Calculated properties

When ordered Zn0.5Hg0.5Te in Cm is calculated with PET-OMAD-S (machine-learned potential), the volume is 31 Å³/atom.